Computed values

Calculations on ordered WS<sub>1.5</sub>Se<sub>0.5</sub> [#10] with GFN1-xTB (tight binding) yield a calculated smallest valence-to-conduction band gap at the same k-point of 1.910 eV.

Calculations on GaAl2P2Sb [P3m1] with MACE-MPA-0 (machine-learned potential) yield an arithmetic mean of the Voigt and Reuss shear moduli of 34.38 GPa, an E<sub>Hill</sub> of 89.30 GPa, an elastic stiffness constant C<sub>11</sub> of 122.5 GPa, an elastic stiffness constant C<sub>12</sub> of 51.14 GPa, an elastic stiffness constant C<sub>13</sub> of 44.22 GPa and an elastic stiffness constant C<sub>33</sub> of 142.0 GPa.

With HSE06 hybrid DFT, we obtain for K<sub>6</sub>MnO<sub>4</sub> [#186] (collinear AFM, moments changing sign from one (0001) plane to the next) a calculated smallest valence-to-conduction band gap at the same k-point of 1.581 eV and a maximum local spin moment of 3.892 μB.

Calculations on AgAuSe [#67] with DFT (PBE) yield a calculated smallest valence-to-conduction band gap at the same k-point of 1.419 eV.